Rh2WO6 (space group P42/mnm), temperature: 300 by HSE06 => lattice thermal conductivity in its best direction at 300 K by the Boltzmann equation in HSE06 22.52 W/(m K), mean lattice thermal conductivity with one isotope of each element at 300 K by the Boltzmann equation in HSE06 20.56 W/(m K), share of the heat-carrying phonons' scattering that is by four-phonon collisions at 300 K by the Boltzmann equation in HSE06 4.6 %, free path beyond which half of the heat is carried at 300 K by the Boltzmann equation in HSE06 72.1 nm, lattice thermal conductivity along a at 300 K by the Boltzmann equation in HSE06 22.52 W/(m K), lattice thermal conductivity along b at 300 K by the Boltzmann equation in HSE06 22.52 W/(m K)
Zn2AsI (space group I-42d), temperature: 300 by PBEsol => lattice thermal conductivity in its best direction at 300 K by the Boltzmann equation in PBEsol 1.56 W/(m K), mean lattice thermal conductivity with one isotope of each element at 300 K by the Boltzmann equation in PBEsol 1.47 W/(m K), share of the heat-carrying phonons' scattering that is by four-phonon collisions at 300 K by the Boltzmann equation in PBEsol 20.4 %, free path beyond which half of the heat is carried at 300 K by the Boltzmann equation in PBEsol 24.0 nm, lattice thermal conductivity along a at 300 K by the Boltzmann equation in PBEsol 1.41 W/(m K), lattice thermal conductivity along b at 300 K by the Boltzmann equation in PBEsol 1.41 W/(m K)
CuMg₂AlSe₄(110) surface (space group Pmn2₁) by r2SCAN => surface energy 0.39 J/m²
Na₂ZnSiO₄ (space group Pc) by r2SCAN+rVV10 => magnetic moment 0.00 μB per atom
K2HgSnSe4 (space group I-42m) by r2SCAN's bands fitted to HSE06's (with spin-orbit coupling) => band gap of the bands used, in HSE06 with spin-orbit coupling 2.34 eV
Nb₂Mn₃Ir (space group P6₃/mmc) by r2SCAN, from the optical spectrum => plasma energy of the free electrons 1.51 eV
NiAsO3 (space group P-31m) by r2SCAN+U => formation energy -1.31 eV per atom
Sr4SeS3 (space group Pm-3m), (100) surface by r2SCAN => surface energy 0.44 J/m²
chalcopyrite CuAlSe2 (space group I-42d) by AMSET without the carriers' screening of phonons (r2SCAN's bands fitted to HSE06's, with spin-orbit coupling) => share of polar phonons in the pure crystal's scattering of holes at 600 K 98 %, ratio of the best axis's peak power factor with holes at 600 K by AMSET to the worst axis's at that doping 1.1, peak power factor with holes at 600 K by AMSET along the best axis 20.4 μW/(cm K²), conductivity with 10¹⁹ holes per cm³ at 600 K by AMSET 22 S/cm, mobility with 10¹⁹ holes per cm³ at 600 K by AMSET 14 cm²/(V s)
Ga₂GeO₅ (space group P1̄) by r2SCAN+rVV10 => bulk modulus 161 GPa
Ba₂InSbSe₅(021) surface (space group Cmc2₁) by r2SCAN (remark: may be polar) => surface energy 0.49 J/m²
La₃GaO(210) surface (space group Pm3̄m) by r2SCAN+rVV10 => surface energy 1.21 J/m²
DyIr₂Si₂ (space group P4/nmm) by r2SCAN => phonon-limited resistivity at 300 K 41.5 μΩ cm
BiInTe (space group Pbam) by r2SCAN+rVV10 => bulk modulus 23 GPa
Sr₄Nb₅O₁₅(311) surface (space group C2/m) by r2SCAN => surface energy 1.33 J/m²
Sr₂Ni₅Zn₅(012) surface (space group Pmmm), no spin by r2SCAN => work function 3.28 eV